With RPBE on rescaled r2SCAN geometries, we obtain for S at a vacancy trap on the Ti sublattice of Ti5Si3 (pentatitanium trisilicide) (space group P6_3/mcm) (the lowest of the inequivalent Ti sites, S next to 5 Ti) (remark: not checked against measurements; includes the vacancy's move to another kind of site; a site further from the vacancy may bind it more) a binding energy of interstitial S to the vacancy (positive if they attract, without zero-point energy) of -0.47 eV and a binding energy of interstitial S to the vacancy (positive if they attract, with zero-point energy from r2SCAN) of -0.46 eV.

With RPBE on rescaled r2SCAN geometries, we obtain for S at a vacancy trap on the N sublattice of ZrN (zirconium(III) nitride) (space group Fm-3m) (S next to 6 Zr) (remark: not checked against measurements; the lowest interstitial has a host atom off its site, which may take a high barrier to reach; in the undisturbed crystal it would dissolve less, bind to vacancies much more strongly and perhaps move faster; the small cell strains the interstitial, raising its energy) a binding energy of interstitial S to the vacancy (positive if they attract, without zero-point energy) of 5.49 eV and a binding energy of interstitial S to the vacancy (positive if they attract, with zero-point energy from r2SCAN) of 5.49 eV.

Calculations on S trapped at a vacancy of Ni in Ni2Al3 (space group P-3m1) (S next to 7 Al) with r2SCAN (remark: not checked against measurements; the lowest interstitial has a host atom off its site, which may take a high barrier to reach; in the undisturbed crystal it would dissolve less, bind to vacancies more strongly and perhaps move faster) yield a binding energy of interstitial S to the vacancy (positive if they attract, without zero-point energy) of 1.41 eV and a binding energy of interstitial S to the vacancy (positive if they attract, with zero-point energy) of 1.41 eV.

Calculations on S at a vacancy trap on the Mo sublattice of Mo3Si (trimolybdenum silicide) (space group Pm-3n) (S next to 6 Mo and 3 Si) with PBEsol on rescaled r2SCAN geometries (remark: not checked against measurements) yield a binding energy of interstitial S to the vacancy (positive if they attract, without zero-point energy) of 5.99 eV and a binding energy of interstitial S to the vacancy (positive if they attract, with zero-point energy from r2SCAN) of 6.02 eV.

With RPBE on rescaled r2SCAN geometries, we obtain for S at a vacancy trap on the Si sublattice of MoSi2 (moly disilicide) (space group I4/mmm) (S next to 5 Mo and 9 Si) (remark: not checked against measurements) a binding energy of interstitial S to the vacancy (positive if they attract, without zero-point energy) of 6.67 eV and a binding energy of interstitial S to the vacancy (positive if they attract, with zero-point energy from r2SCAN) of 6.69 eV.